Calculated properties

crystal & case & method & remark & result \\
\hline
a-InGaZnO (In:Ga:Zn = 3:1:2) & In atom (bonded to 6 O; 3.49 Å from the defect) at an O vacancy with one H 3.6 Å away (charge -1; as H on metal; the missing O was bonded to 3 In and 1 Ga; the metals nearest to the vacant site are Zn at 1.5 Å, Ga at 1.6 Å, In at 2.5 Å, Zn at 2.8 Å and Zn at 3.5 Å) & r²SCAN & such values missed their lab check, which had only other elements; a learned potential made the glass; it may ionize in a larger cell; metals trap two of the electrons, and in HSE06 such forms are almost never as stable as charge +1 & ¹¹⁵In quadrupolar coupling constant C_Q -374 MHz; asymmetry η$_{Q}$ of the quadrupole coupling tensor 0.44 \\
a-InGaZnO (In:Ga:Zn = 3:1:1) & In atom (bonded to 5 O; 3.60 Å from the defect) at an O vacancy holding two H (charge +2; as one H on metal and a hydroxyl; the missing O was bonded to 1 In and 2 Ga; nearest metals Ga at 1.9 Å, Ga at 2.2 Å, In at 2.8 Å, In at 3.4 Å and In at 3.5 Å) & HSE06 on r2SCAN geometries & such values missed their lab check, which had only other elements; a learned potential made the glass & ¹¹⁵In quadrupolar coupling constant C_Q 63 MHz \\
non-crystalline In$_{2}$O$_{3}$ & In atom (with a share of the trapped electrons; neighbours O at 2.06, 2.24, 2.24 and 2.38 Å; nearest metal In at 3.19 Å; 3.72 Å from the defect) at interstitial H (charge -1; as a hydroxyl; nearest metals In at 2.6 Å, In at 2.7 Å, In at 2.7 Å, In at 2.8 Å and In at 2.9 Å) & r²SCAN & such values missed their lab check, which had only other elements; a learned potential made the glass; it may ionize in a larger cell; metals trap two of the electrons, and in HSE06 such forms are almost never as stable as charge +1; includes a lasting rearrangement of the glass & ¹¹⁵In quadrupolar coupling constant C_Q -286 MHz; asymmetry η$_{Q}$ of the quadrupole coupling tensor 0.36 \\
In-Zn-O in the amorphous phase (In:Zn at. ratio 5:1) & In atom (neighbours O at 2.05, 2.07 and 2.18 Å; H at 1.86 and 1.88 Å; nearest metal In at 3.27 Å; 1.78 Å from the defect) at an O vacancy holding two H (charge 0; as two H on metals; the missing O was bonded to 3 In; nearest metals In at 1.8 Å, In at 2.2 Å, In at 2.3 Å, In at 3.1 Å and In at 3.3 Å) & r²SCAN & such values missed their lab check, which had only other elements; a learned potential made the glass; includes a lasting rearrangement of the glass & ¹¹⁵In quadrupolar coupling constant C_Q 188 MHz; asymmetry η$_{Q}$ of the quadrupole coupling tensor 0.17 \\
amorphous InGaZnO4 & In atom (bonded to 5 O and 1 H; to 6 O without the defect; 1.90 Å from the defect) at interstitial H (charge -1; as H on metal; nearest metals Zn at 1.6 Å, In at 1.9 Å, Zn at 2.5 Å, Ga at 3.5 Å and Ga at 3.5 Å) & HSE06 on r2SCAN geometries & such values missed their lab check, which had only other elements; a learned potential made the glass; usually not the lowest form at this charge & ¹¹⁵In quadrupolar coupling constant C_Q 56 MHz \\
In-Zn-O in the amorphous phase (In:Zn at. ratio 1:2) & In atom (bonded to 6 O; 3.64 Å from the defect) at an O vacancy (charge +2; the missing O was bonded to 2 In and 2 Zn; nearest metals Zn at 1.9 Å, In at 1.9 Å, Zn at 2.0 Å, In at 2.5 Å and Zn at 3.0 Å) & HSE06 on r2SCAN geometries & such values missed their lab check, which had only other elements; a learned potential made the glass & ¹¹⁵In quadrupolar coupling constant C_Q 179 MHz \\
a-InGaZnO (In:Ga:Zn = 4:1:1) & In atom (bonded to 6 O; to 5 O without the defect; 3.00 Å from the defect) at an O vacancy (charge +2; the missing O was bonded to 3 In; nearest metals In at 2.3 Å, In at 2.5 Å, In at 2.8 Å, In at 3.0 Å and In at 3.1 Å) & HSE06 on r2SCAN geometries & such values missed their lab check, which had only other elements; a learned potential made the glass & ¹¹⁵In quadrupolar coupling constant C_Q 318 MHz \\
amorphous In-Ga oxide (In:Ga = 1:2) & In atom (bonded to 6 O; 3.21 Å from the defect) at interstitial H (charge -1; as a hydroxyl; nearest metals Ga at 2.4 Å, Ga at 2.5 Å, Ga at 2.8 Å, In at 2.9 Å and In at 3.2 Å) & r²SCAN & such values missed their lab check, which had only other elements; a learned potential made the glass; metals trap two of the electrons, and in HSE06 such forms are almost never as stable as charge +1; includes a lasting rearrangement of the glass & ¹¹⁵In quadrupolar coupling constant C_Q 243 MHz; asymmetry η$_{Q}$ of the quadrupole coupling tensor 0.54 \\
In-Ga-O in the amorphous phase (In:Ga at. ratio 3:1) & In atom (bonded to 5 O; to 6 O without the defect; 2.33 Å from the defect) at interstitial H (charge -1; as a hydroxyl; nearest metals In at 2.3 Å, In at 2.4 Å, In at 2.7 Å, In at 2.9 Å and In at 2.9 Å) & HSE06 on r2SCAN geometries & such values missed their lab check, which had only other elements; a learned potential made the glass; metals trap two of the electrons, and in HSE06 such forms are almost never as stable as charge +1 & ¹¹⁵In quadrupolar coupling constant C_Q 179 MHz \\
amorphous In-Ga-Zn oxide (In:Ga:Zn = 2:3:1) & In atom (bonded to 6 O; 3.36 Å from the defect) at an O vacancy holding one H (charge -1; as H on metal; the missing O was bonded to 1 In, 1 Ga and 2 Zn; nearest metals Zn at 1.8 Å, Zn at 1.9 Å, Ga at 2.1 Å, In at 2.4 Å and In at 3.4 Å) & LAK on r2SCAN geometries & such values missed their lab check, which had only other elements; a learned potential made the glass; metals trap two of the electrons, and in HSE06 such forms are almost never as stable as charge +1 & ¹¹⁵In quadrupolar coupling constant C_Q 170 MHz \\
In-Zn-O in the amorphous phase (In:Zn at. ratio 2:1) & In atom (bonded to 6 O; 3.32 Å from the defect) at an O vacancy holding one H (charge -1; as H on metal; the missing O was bonded to 3 In; nearest metals In at 1.7 Å, In at 1.9 Å, In at 2.2 Å, In at 3.3 Å and In at 3.7 Å) & HSE06 on r2SCAN geometries & such values missed their lab check, which had only other elements; a learned potential made the glass; it may ionize in a larger cell; metals trap two of the electrons, and in HSE06 such forms are almost never as stable as charge +1 & ¹¹⁵In quadrupolar coupling constant C_Q 198 MHz \\
a-InGaZnO (In:Ga:Zn = 2:1:2) & In atom (bonded to 4 O at 2.00 to 2.10 Å) (the higher in coupling of 2 such), defect-free, melt-quenched sample 6 & r²SCAN & such values missed their lab check, which had only other elements; a learned potential made the glass & ¹¹⁵In quadrupolar coupling constant C_Q 243 MHz; asymmetry η$_{Q}$ of the quadrupole coupling tensor 0.53 \\
In-Ga-O in the amorphous phase (In:Ga at. ratio 2:1) & In atom (bonded to 5 O; 3.46 Å from the defect) at interstitial H (charge +1; as a hydroxyl; nearest metals Ga at 2.4 Å, In at 2.6 Å, Ga at 2.9 Å, In at 2.9 Å and In at 3.1 Å) & r²SCAN & such values missed their lab check, which had only other elements; a learned potential made the glass & ¹¹⁵In quadrupolar coupling constant C_Q 230 MHz; asymmetry η$_{Q}$ of the quadrupole coupling tensor 0.87 \\
In-Zn-O in the amorphous phase (In:Zn at. ratio 1:5) & In atom (bonded to 6 O; to 5 O without the defect; 3.19 Å from the defect) at interstitial H (charge -1; as a hydroxyl; nearest metals Zn at 2.4 Å, Zn at 2.4 Å, Zn at 2.6 Å, Zn at 2.8 Å and In at 2.9 Å) & LAK on r2SCAN geometries & such values missed their lab check, which had only other elements; a learned potential made the glass; it may ionize in a larger cell; metals trap two of the electrons, and in HSE06 such forms are almost never as stable as charge +1; the sign means little, as η is near 1 & ¹¹⁵In quadrupolar coupling constant C_Q -293 MHz \\
a-InGaZnO (In:Ga:Zn = 1:3:6) & In atom (bonded to 4 O; 3.96 Å from the defect) at an O vacancy holding two H (charge 0; as two H on metals; the missing O was bonded to 4 Zn; nearest metals Zn at 1.8 Å, Zn at 2.1 Å, Zn at 2.4 Å, Zn at 2.8 Å and Ga at 3.4 Å) & HSE06 on r2SCAN geometries & such values missed their lab check, which had only other elements; a learned potential made the glass & ¹¹⁵In quadrupolar coupling constant C_Q -298 MHz \\
amorphous In-Ga oxide (In:Ga = 1:1) & In atom (bonded to 5 O; to 6 O without the defect; 1.89 Å from the defect) at an O vacancy (charge 0; the missing O was bonded to 2 In and 2 Ga; nearest metals Ga at 1.3 Å, In at 1.9 Å, In at 2.2 Å, Ga at 2.6 Å and Ga at 3.6 Å) & r²SCAN & such values missed their lab check, which had only other elements; a learned potential made the glass & ¹¹⁵In quadrupolar coupling constant C_Q 219 MHz; asymmetry η$_{Q}$ of the quadrupole coupling tensor 0.81 \\
a-InGaZnO (In:Ga:Zn = 10:1:1) & In atom (bonded to 6 O; 3.88 Å from the defect) at an O vacancy holding two H (charge +2; as one H on metal and a hydroxyl; the missing O was bonded to 2 Ga and 1 Zn; nearest metals Ga at 1.8 Å, Zn at 1.9 Å, Ga at 2.8 Å, Ga at 3.2 Å and In at 3.5 Å) & LAK on r2SCAN geometries & such values missed their lab check, which had only other elements; a learned potential made the glass & ¹¹⁵In quadrupolar coupling constant C_Q -154 MHz \\
a-InGaZnO (In:Ga:Zn = 2:1:3) & In atom (bonded to 5 O; 3.99 Å from the defect) at interstitial H (charge +1; as a hydroxyl; nearest metals Zn at 2.3 Å, Zn at 2.5 Å, Zn at 2.5 Å, Zn at 2.6 Å and Ga at 2.8 Å) & HSE06 on r2SCAN geometries & such values missed their lab check, which had only other elements; a learned potential made the glass & ¹¹⁵In quadrupolar coupling constant C_Q 216 MHz \\
amorphous In-Ga-Zn oxide (In:Ga:Zn = 1:4:1) & In atom (neighbours O at 2.18, 2.20, 2.21, 2.26 and 2.47 Å; H at 1.78 Å; nearest metal Zn at 3.24 Å; 1.78 Å from the defect) at an O vacancy holding two H (charge 0; as two H on metals; the missing O was bonded to 1 In, 1 Ga and 1 Zn; nearest metals Zn at 2.1 Å, Ga at 2.2 Å, In at 2.6 Å, Ga at 2.8 Å and Zn at 3.1 Å) & r²SCAN & such values missed their lab check, which had only other elements; a learned potential made the glass & ¹¹⁵In quadrupolar coupling constant C_Q -322 MHz; asymmetry η$_{Q}$ of the quadrupole coupling tensor 0.50 \\
a-InGaZnO (In:Ga:Zn = 5:1:3) & In atom (neighbours O at 2.10, 2.12, 2.20 and 2.22 Å; H at 1.83 Å; nearest metal In at 3.04 Å; 1.83 Å from the defect) at an O vacancy with one H 2.5 Å away (charge -1; as H on metal; the missing O was bonded to 3 In and 1 Zn; the metals nearest to the vacant site are In at 1.6 Å, In at 1.8 Å, Zn at 2.7 Å, In at 2.7 Å and In at 3.3 Å) & r²SCAN & such values missed their lab check, which had only other elements; a learned potential made the glass; metals trap two of the electrons, and in HSE06 such forms are almost never as stable as charge +1 & ¹¹⁵In quadrupolar coupling constant C_Q 269 MHz; asymmetry η$_{Q}$ of the quadrupole coupling tensor 0.62 \\
In-Zn-O in the amorphous phase (In:Zn at. ratio 1:1) & In atom (neighbours O at 2.09, 2.15, 2.18, 2.23 and 2.55 Å; H at 1.82 Å; nearest metal Zn at 2.80 Å; 1.82 Å from the defect) at an O vacancy with one H 3.4 Å away (charge -1; as H on metal; the missing O was bonded to 3 In and 1 Zn; the metals nearest to the vacant site are Zn at 1.6 Å, In at 1.9 Å, In at 1.9 Å, In at 2.8 Å and In at 3.4 Å) & r²SCAN & such values missed their lab check, which had only other elements; a learned potential made the glass; it may ionize in a larger cell; metals trap two of the electrons, and in HSE06 such forms are almost never as stable as charge +1 & ¹¹⁵In quadrupolar coupling constant C_Q -225 MHz; asymmetry η$_{Q}$ of the quadrupole coupling tensor 0.60 \\
a-InGaZnO (In:Ga:Zn = 1:2:1) & In atom (bonded to 6 O; 2.61 Å from the defect) at interstitial H (charge +1; as a hydroxyl; nearest metals Ga at 2.3 Å, In at 2.6 Å, Ga at 2.8 Å, Ga at 2.8 Å and Ga at 2.9 Å) & r²SCAN & such values missed their lab check, which had only other elements; a learned potential made the glass & ¹¹⁵In quadrupolar coupling constant C_Q 176 MHz; asymmetry η$_{Q}$ of the quadrupole coupling tensor 0.08 \\
In-Ga-O in the amorphous phase (In:Ga at. ratio 1:5) & In atom (bonded to 6 O at 2.04 to 2.46 Å), defect-free, melt-quenched sample 4 & r²SCAN & such values missed their lab check, which had only other elements; a learned potential made the glass & ¹¹⁵In quadrupolar coupling constant C_Q -277 MHz; asymmetry η$_{Q}$ of the quadrupole coupling tensor 0.37 \\